Within r2SCAN, tetragonal LaY2Cu in P4mm is found to have an unscreened intraband plasma energy of 2.84 eV, a minimum unscreened plasma energy over polarizations of 1.40 eV, a lowest-energy plasmon of 11.40 eV, a −ε′/ε″ (633 nm) of 0.38, a solar-weighted absorptance of an optically thick sample of 40 % and a daylight transmittance of a 10 nm film of 32 %. tetragonal Ni3Pt4Sb in I4/mmm was studied in r2SCAN, where its unscreened intraband plasma energy equals 4.51 eV, its minimum unscreened plasma energy over polarizations equals 4.32 eV, its −ε′/ε″ (633 nm) equals 0.21, its solar-weighted absorptance of an optically thick sample equals 36 %, its daylight transmittance of a 10 nm film equals 18 % and its width of the hyperbolic frequency range equals 0.00 eV. Within r2SCAN, rhombohedral Sc2InP in R-3m is found to have an unscreened intraband plasma energy of 4.01 eV, a minimum unscreened plasma energy over polarizations of 3.13 eV, a lowest-energy plasmon of 15.07 eV, a solar-weighted absorptance of an optically thick sample of 51 %, a daylight transmittance of a 10 nm film of 27 % and a width of the hyperbolic frequency range of 0.00 eV. PtAgAuZn in P4mm was studied in r2SCAN, where its unscreened intraband plasma energy equals 7.36 eV, its −ε′/ε″ (633 nm) equals 1.1, its solar-weighted absorptance of an optically thick sample equals 27 %, its daylight transmittance of a 10 nm film equals 33 %, its width of the hyperbolic frequency range equals 0.00 eV and its interband ε2 averaged over 800–2500 nm equals 28. Within r2SCAN, tetragonal LaTi2Ir2 in I4/mmm is found to have an unscreened intraband plasma energy of 3.43 eV, a minimum unscreened plasma energy over polarizations of 2.87 eV, a lowest-energy plasmon of 12.39 eV, a solar-weighted absorptance of an optically thick sample of 46 %, a daylight transmittance of a 10 nm film of 28 % and a width of the hyperbolic frequency range of 0.00 eV. hexagonal YbAgBi in P63mc was studied in r2SCAN+rVV10, where its unscreened intraband plasma energy equals 1.64 eV, its minimum unscreened plasma energy over polarizations equals 1.20 eV, its lowest-energy plasmon equals 12.02 eV, its solar-weighted absorptance of an optically thick sample equals 55 %, its daylight transmittance of a 10 nm film equals 28 % and its width of the hyperbolic frequency range equals 0.00 eV. Within r2SCAN, rhombohedral Cu3Si2 in R-3m is found to have an unscreened intraband plasma energy of 7.04 eV, a minimum unscreened plasma energy over polarizations of 5.06 eV, a lowest-energy plasmon of 18.47 eV, a −ε′/ε″ (633 nm) of 0.57, a solar-weighted absorptance of an optically thick sample of 25 % and a daylight transmittance of a 10 nm film of 16 %. Y2Ni4CuSb3 in P-4m2 was studied in r2SCAN, where its unscreened intraband plasma energy equals 3.64 eV, its minimum unscreened plasma energy over polarizations equals 2.64 eV, its lowest-energy plasmon equals 15.56 eV, its solar-weighted absorptance of an optically thick sample equals 47 %, its daylight transmittance of a 10 nm film equals 38 % and its width of the hyperbolic frequency range equals 0.00 eV. tetragonal Hf3Cu2 in I4/mmm was studied in r2SCAN, where its unscreened intraband plasma energy equals 3.82 eV, its minimum unscreened plasma energy over polarizations equals 2.57 eV, its lowest-energy plasmon equals 16.33 eV, its solar-weighted absorptance of an optically thick sample equals 42 %, its daylight transmittance of a 10 nm film equals 21 % and its width of the hyperbolic frequency range equals 0.00 eV. hexagonal Y3PtIn3Sn2 in P-62m was studied in r2SCAN, where its unscreened intraband plasma energy equals 3.47 eV, its minimum unscreened plasma energy over polarizations equals 3.04 eV, its lowest-energy plasmon equals 13.12 eV, its solar-weighted absorptance of an optically thick sample equals 48 %, its daylight transmittance of a 10 nm film equals 19 % and its width of the hyperbolic frequency range equals 0.00 eV. Within r2SCAN, orthorhombic MoNi2Pd5 in Pbam is found to have an unscreened intraband plasma energy of 3.34 eV, a minimum unscreened plasma energy over polarizations of 2.56 eV, a lowest-energy plasmon of 8.34 eV, a −ε′/ε″ (633 nm) of 0.55, a solar-weighted absorptance of an optically thick sample of 27 % and a daylight transmittance of a 10 nm film of 12 %. orthorhombic La3WC3 in Cmcm was studied in r2SCAN, where its unscreened intraband plasma energy equals 2.30 eV, its minimum unscreened plasma energy over polarizations equals 1.33 eV, its lowest-energy plasmon equals 11.99 eV, its solar-weighted absorptance of an optically thick sample equals 58 %, its daylight transmittance of a 10 nm film equals 34 % and its width of the hyperbolic frequency range equals 0.24 eV.